Q: What does ωB97X-D3(BJ) give for the reactant complex of the gas-phase protolysis Ta((CH3)3CN)(N(CH3)2)3 + H2O2 → Ta((CH3)3CN)(N(CH3)2)2(OOH) + HN(CH3)2 (S = 0)?
A: The Ta-N distance (bond that the reaction breaks) is 2.11 Å, the Ta-N Mayer bond order (bond that the reaction breaks) is 0.77, the H-O distance (bond that the reaction breaks) is 1.04 Å, the H-O Mayer bond order (bond that the reaction breaks) is 0.81, the Ta-O distance (bond that the reaction forms) is 2.54 Å and the Ta-O Mayer bond order (bond that the reaction forms) is 0.25.

Task: estimate the ωB97X-D3(BJ) result for the transition state of the gas-phase protolysis Ta((CH3)3CN)(N(CH3)2)3 + (CH3)3CNH2 → Ta((CH3)3CNH)((CH3)3CN)(N(CH3)2)2 + HN(CH3)2 (singlet pathway).
Answer: Ta-N distance (breaking bond) 2.26 Å, Ta-N Mayer bond order (breaking bond) 0.59, H-N distance (breaking bond) 1.28 Å, H-N Mayer bond order (breaking bond) 0.45, Ta-N distance (forming bond) 2.27 Å and Ta-N Mayer bond order (forming bond) 0.64